First-principles data

Calculations on tetragonal NaBH4 [P42/nmc, no. 137] with r2SCAN yield a rigidity modulus of 12.1 GPa and an E-modulus of 31 GPa.
With r2SCAN, we obtain for Co2AlGeSi [P3m1, no. 156] a rigidity modulus of 94 GPa and an E-modulus of 239 GPa.
Calculations on La3Pt3As2P [P-3m1, no. 164] with r2SCAN yield a rigidity modulus of 46 GPa and an E-modulus of 123 GPa.
Calculations on LiAlF4 [Pnc2, no. 30] with r2SCAN yield a rigidity modulus of 52 GPa and an E-modulus of 127 GPa.
Calculations on LuNiC2 [Amm2, no. 38] with r2SCAN yield a rigidity modulus of 109 GPa and an E-modulus of 272 GPa.
With r2SCAN, we obtain for BeSiN2 [Pmc21, no. 26] a rigidity modulus of 189 GPa and an E-modulus of 450 GPa.
Calculations on V2GaC [P63/mmc, no. 194] with r2SCAN yield a rigidity modulus of 132 GPa and an E-modulus of 321 GPa.
Calculations on Pb6Al2Ge6O21 [P321] with r2SCAN+rVV10 yield a rigidity modulus of 33 GPa and an E-modulus of 81 GPa.